DFT results

HSE06@PBE run on BiSb3S3Te3, sheet finished: computed largest energy gap near the Fermi level = 1.135 eV, computed electronic gap between occupied and empty levels = 1.135 eV